{"formula": "a-HfO2", "case": "one He atom, at one cell's bottleneck, in a ring of 5 Hf and 5 O atoms, centred 0.93 Å from the nearest atom of the undisturbed glass, closest contact He to Hf 1.95 Å, at the transition state", "xc": "r2SCAN+rVV10", "remark": "a learned potential made the glass; bonds of the glass change", "Bader charge of He [e]": -0.02, "largest displacement of an atom of the glass [Å]": 1.38, "strain energy of the glass [eV]": 0.55}
{"formula": "reduced-density amorphous SiO2", "case": "one He atom, at one cell's bottleneck, centred 2.83 Å from the nearest atom of the undisturbed glass, closest contact He to O 2.85 Å, at the transition state", "xc": "r2SCAN+rVV10", "remark": "the glass is a bond-switching model; what the saddle joins is unconfirmed", "Bader charge of He [e]": -0.01, "largest displacement of an atom of the glass [Å]": 0.02, "strain energy of the glass [eV]": 0.00}
{"formula": "a-Si3N4", "case": "one He atom, at one cell's lowest site, centred 2.45 Å from the nearest atom of the undisturbed glass, closest contact He to N 2.49 Å, at rest", "xc": "r2SCAN+rVV10", "remark": "a learned potential made the glass", "Bader charge of He [e]": -0.03, "largest displacement of an atom of the glass [Å]": 0.04, "strain energy of the glass [eV]": 0.01}